NiAs-type PtSn, (112̄0) plane strained biaxially by +1.6% by r2SCAN meta-GGA -> ε_zz (z normal to the (112̄0) plane) -1.953 %